Computed values

the gas-phase addition Mo((CH3)3CN)2Cl2 + HCl → Mo((CH3)3CNH)((CH3)3CN)Cl3 / PBE0-D3(BJ)//ωB97X-D3(BJ) (remark: not checked against measurements) / activation enthalpy at 298 K relative to the separated reactants on the singlet surface -0.8 kJ/mol
β-Si3N4(0001) covered with NH2 (6.0 nm⁻²) and NH (6.0 nm⁻²), band of the symmetric N-H stretch of hydrogen-bonded NH2 bonded to Hf and Si (one mode per cell) at the reacting site before the step N-HfCl3* + N2H4 → N-HfCl2(NHNH2)* + HCl (earlier: HfCl4 binds at N-H and loses Cl as HCl), simulation cell of 1.5 nm² / rev-vdW-DF2 / ⟨d⟩ of the stretching bonds 1.031 angstrom